Relaxed structures from a DFT study of the aqueous oxidation of the Si-Ge bond of SiH(GeH3)2-GeH3 (a cluster model of SiGe) by H2O2 with HCl; 3 further explicit waters, its parts already together, one-step oxidation

They can include metastable forms and fragments. Learned potentials proposed many of the starting structures.

The reactants' complex (1 Cl, 3 Ge, 19 H, 5 O and 1 Si atoms, singlet), relaxed in B3LYP-D4 in a continuum of water:
29
pbc="F F F"
Ge 1.158 1.663 -1.709
Si 2.896 0.724 -0.363
Ge 2.006 -0.047 1.716
Ge 3.878 -1.119 -1.527
O -0.94 -1.551 -0.7
O -1.424 -2.432 0.324
Cl -2.495 -0.822 2.737
O -1.525 1.752 1.221
O -2.484 0.597 -0.833
O -4.546 -0.202 0.448
H 1.745 2.33 -2.972
H 0.19 0.553 -2.163
H 0.351 2.726 -0.935
H 3.932 1.761 -0.1
H 3.119 -0.588 2.639
H 1.264 1.082 2.464
H 1.001 -1.19 1.464
H 5.019 -1.761 -0.709
H 4.45 -0.684 -2.893
H 2.803 -2.198 -1.779
H -0.04 -1.312 -0.402
H -1.741 -1.825 1.051
H -1.9 -0.221 -0.878
H -0.556 1.818 1.196
H -1.721 1.006 1.84
H -2.056 1.161 -0.075
H -3.376 0.272 -0.425
H -4.051 -0.48 1.257
H -4.957 -1.012 0.106

The products' complex (1 Cl, 3 Ge, 19 H, 5 O and 1 Si atoms, singlet), relaxed in B3LYP-D4 in a continuum of water:
29
pbc="F F F"
Ge -1.792 -2.24 -1.957
Si -2.015 -0.048 -1.028
Ge -0.954 1.566 -2.447
Ge -1.411 1.166 1.859
O 0.677 -1.719 0.761
O -1.309 -0.061 0.486
Cl 3.001 1.572 2.818
O 2.043 1.808 -0.122
O 1.905 -1.283 2.946
O 2.057 -0.696 -1.1
H -0.318 -2.529 -2.309
H -2.623 -2.342 -3.253
H -2.279 -3.326 -0.975
H -3.454 0.306 -0.874
H 0.357 0.999 -3.031
H -1.876 1.941 -3.627
H -0.609 2.857 -1.673
H -2.911 1.397 2.087
H -0.682 2.423 1.37
H -0.708 0.456 3.016
H 2.065 0.255 -0.798
H -0.134 -1.116 0.728
H 2.328 1.752 0.825
H 1.132 2.141 -0.088
H 1.163 -1.54 1.658
H 1.298 -1.326 3.702
H 2.253 -0.349 2.941
H 1.518 -0.701 -1.907
H 1.281 -1.363 -0.008

The reactants' complex (1 Cl, 3 Ge, 19 H, 5 O and 1 Si atoms, singlet), relaxed in B3LYP-D4 in a continuum of water:
29
pbc="F F F"
Ge 3.183 -0.793 3.798
Si 1.568 -0.901 2.036
Ge 0.061 0.942 2.285
Ge 2.726 -0.879 -0.058
O -2.294 -1.218 -1.436
O -0.959 -1.338 -0.925
Cl -2.302 2.535 -2.877
O 0.053 1.04 -1.426
O -3.313 0.804 -0.511
O -2.097 -0.436 -3.78
H 4.18 -1.969 3.715
H 3.987 0.521 3.702
H 2.503 -0.835 5.184
H 0.808 -2.175 2.168
H -1.263 0.716 1.53
H -0.281 1.146 3.777
H 0.704 2.242 1.761
H 1.859 -1.403 -1.218
H 3.183 0.554 -0.398
H 3.986 -1.769 0.032
H -2.213 -0.958 -2.477
H -0.548 -0.431 -1.116
H 0.813 0.974 -2.024
H -0.616 1.576 -1.912
H -2.763 -0.332 -0.951
H -2.865 1.079 0.308
H -3.055 1.478 -1.197
H -2.204 0.542 -3.649
H -2.841 -0.712 -4.341
